formula; space group; case; functional; remark; result
Ba2GaAl; R3m; +4.5% biaxial strain in the (0001) plane; r2SCAN; doubtful: two programs disagree under PBEsol; "lattice constant c 27.61 Å; out-of-plane strain normal to (0001) -0.821 %"
IrCrO4; Cmmm; -; r2SCAN; -; "cell length a 6.289 Å; cell length b 6.324 Å; lattice constant c 3.056 Å; crystallographic density D_x 8.421 g/cm3; avg. NN distance r_NN 1.927 Å; Cr–neighbour distance averaged over the 6 closest atoms 1.937 Å"
SrBaN₂Cl; P-1; -; LDA; -; calculated band gap 0.0 eV
AlPdRuMn; F-43m; -; PET-OMat-S (machine-learned potential); not the ground state; wavenumber of the lowest-lying optical phonon at the Brillouin zone centre (negative if imaginary) 174.9 1/cm
Ag₅Pt; Cmmm; -; HSE06; -; wavenumber of the lowest-lying optical phonon at the Brillouin zone centre (negative if imaginary) 94.51 1/cm
Al₄PtRu₃; Pmmm; -; r2SCAN; -; electronic density of states near the Fermi level (within about 0.2 eV) 0.496 states/eV per atom
Ta2Nb2CN; P3m1; -2% biaxial strain in the (0001) plane; r2SCAN+SOC; -; "electronic density of states near the Fermi level (within about 0.2 eV) 0.411 states/eV per atom; E_strained − E_unstrained 16.85 meV/atom; average in-plane stress (σ_xx + σ_yy)/2 (tensile > 0) -10.06 GPa"
GaBP₂; P-4m2; ε_[001] = -1%, uniaxial; r2SCAN; without LO-TO splitting; highest phonon wavenumber at q = 0 (without LO–TO splitting) 686 1/cm
Pb₂ZnSe₃; P-3m1; -; PBEsol; -; formation energy from the elements -0.5 eV/atom
AuCsC₂; P4₂/mmc; -; r2SCAN; -; "relative permittivity ε_r (electronic contribution, averaged over directions) 3.634; zero-frequency electronic refractive index (directional average) 1.906; n_e − n_o -0.391"
Ni2Ge; P-62m; -; r2SCAN; -; "cell length a 6.444 Å; lattice constant c 2.932 Å; crystallographic density D_x 8.976 g/cm3; avg. NN distance r_NN 2.362 Å"
CeTaSbO; P4/nmm; -; TM; -; magnetic moment per atom 0.2 μB/atom
TiAgZnSn; P4mm; -; PBEsol; -; formation energy from the elements -0.1 eV/atom
In₂Rh; Cmc2₁; -; HSE06; without LO-TO splitting; highest phonon wavenumber at q = 0 (without LO–TO splitting) 224 1/cm
Zr₃GeO₈; P-43m; -; PBE0; -; calculated band gap 6.5 eV
ScNaCs₂H₆; Fm-3m; -; LDA; -; total (electronic + ionic) dielectric constant 10
YP5; P21/m; -; HSE06; -; calculated direct band gap 1.356 eV
LiScBaSSe₂; Cmcm; -; GW (G0W0@r2SCAN); -; calculated band gap 2.6 eV
SnNi₂; Pmmn; -; HSE06; doubtful: it includes the strain energy of another functional's geometry; formation energy from the elements -0.1 eV/atom
chalcopyrite BeSiAs2; I-42d; -; PBEsol; without LO-TO splitting; highest phonon wavenumber at q = 0 (without LO–TO splitting) 559 1/cm
Al₂GeTe; I-42d; applied [100]–[001] shear of +1.5%; r2SCAN; -; "avg. NN distance r_NN 2.520 Å; minimum first-shell coordination distance d_min of Al 2.445 Å; distance from Al to its farthest first-shell neighbor 2.757 Å"
BiAlBa₂O₆; Fm-3m; -; r2SCAN+D3(BJ); doubtful; orientationally averaged effective hole mass (harmonic average) 1.000 m_e
SnInF₅; Immm; biaxial ε_∥ = -1.5%, (001) plane; r2SCAN; -; "cell length a 4.059 Å; cell length b 7.555 Å; lattice constant c 9.124 Å; crystallographic density D_x 3.899 g/cm3; avg. NN distance r_NN 2.054 Å; minimum first-shell coordination distance d_min of F 1.937 Å"
V2PdN; P63/mmc; on the lattice of Ti2PdN; LDA; -; electronic density of states near the Fermi level (within about 0.2 eV) 0.738 states/eV per atom
CoZn₆MnN₂; I4/mmm; -; PBEsol; doubtful: the cell and its end members may not have kept one structure; alloy formation enthalpy from the P4/mmm parent compounds Zn₃CoN and MnZn₃N -10.88 meV/atom
Cu5Ge; C2/m; -; HISS; -; atomic volume 12 Å³/atom
TaNb₂; C2/m; -; MACE-MPA-0 (machine-learned potential); -; formation energy from the elements 0.0 eV/atom
Ga₄InN₂As₃; R3m; -; r2SCAN; -; formation energy from the elements -0.2 eV/atom
Al4Ga2Sb5As; R3; -; MACE-MPA-0 (machine-learned potential); -; "elastic stiffness constant C44 23.35 GPa; highest Γ-point phonon frequency of the simulation cell 293.9 1/cm; alloy formation enthalpy from the R3 parent compounds Al₂GaSb₃ and Al₂GaAs₃ 6.701 meV/atom; Poisson's ratio (Voigt–Reuss–Hill average) 0.286; empirically estimated Vickers hardness 3.959 GPa; longitudinal acoustic velocity (polycrystalline average) 4.411 km s⁻¹"
PdY₂Ge; Amm2; -; HSE06; -; "electronic density of states near the Fermi level (within about 0.2 eV) 0.352 states/eV per atom; average Fermi velocity 4.331 10⁵ m/s"
Al₂Na₂Po₃Te; Fmm2; -; HSE06; -; calculated band gap 1.6 eV
RbCdIrBr4Cl2; C2; +2.4% biaxial strain in the (100) plane; PBEsol; -; total (electronic + ionic) dielectric constant 7